Calculated properties

r2SCAN meta-GGA gives V₄ZnAlC₂ in P-6m2 a bulk modulus of 177 GPa.